monoclinic gallia, substitutional Be impurity at the Ga site, q = -1, 4-coordinate Ga site, point group Cs
functional: DFT (r2SCAN)
mean distance from Be to 3 O neighbours (for the defect's Be): 1.659 Å
net spin moment: 0 μB